First-principles data

Q: What does harmonic transition-state theory on r²SCAN+rVV10//rev-vdW-DF2 give for the reaction Ru(EtCp)* → Ru* + (EtCp)* on Ru(10-11) (remark: the same calculation in rev-vdW-DF2 missed its lab check on barriers; an earlier saddle may be higher; only an estimate, as no saddle converged)?
A: The log10 of the forward rate constant in s⁻¹ (200 °C) is 0.2, the log10 of the forward rate constant in s⁻¹ (300 °C) is 2.4, the log10 of the forward rate constant in s⁻¹ (400 °C) is 3.9 and the log10 of the backward rate constant in s⁻¹ (300 °C, per site at unit coverages) is 1.1.

Task: estimate the harmonic transition-state theory on optB88-vdW//rev-vdW-DF2 result for the reaction MoH2Cp2* + H* → MoHCp2* + H2* on Mo(110) precovered with 11.4 H per nm² (1.75 nm² surface supercell) (remark: the same calculation in rev-vdW-DF2 missed its lab check on clean surfaces' barriers; an adsorbed state may be short-lived; the barrier may be far too high, as the path may not begin at the reactant's lowest pose; may be too fast, as any rise to the separated fragments isn't counted).
Answer: log10 of the forward rate constant in s⁻¹ (200 °C, per site at unit coverages) -17.8, log10 of the forward rate constant in s⁻¹ (300 °C, per site at unit coverages) -12.3 and log10 of the forward rate constant in s⁻¹ (400 °C, per site at unit coverages) -8.4

Q: What does harmonic transition-state theory on RPBE//rev-vdW-DF2 give for the reaction Ir(C2H4)(Cp)* → Ir(Cp)* + C2H4* on Al/Ir-terminated IrAl(110)?
A: The log10 of the forward rate constant in s⁻¹ (200 °C) is 3.7, the log10 of the forward rate constant in s⁻¹ (300 °C) is 5.6, the log10 of the forward rate constant in s⁻¹ (400 °C) is 6.9 and the log10 of the backward rate constant in s⁻¹ (300 °C, per site at unit coverages) is -3.1.

Task: estimate the harmonic transition-state theory on RPBE//rev-vdW-DF2 result for the reaction Rh(cyclo[CCHCHCHCH])* → Rh* + cyclo[CCHCHCHCH]* on Si-terminated MnP-type RhSi(011) (axes b < a < c) (remark: the saddle has no imaginary mode on a rigid slab).
Answer: log10 of the forward rate constant in s⁻¹ (200 °C) -3.1, log10 of the forward rate constant in s⁻¹ (300 °C) -0.2, log10 of the forward rate constant in s⁻¹ (400 °C) 1.8 and log10 of the backward rate constant in s⁻¹ (300 °C, per site at unit coverages) 9.4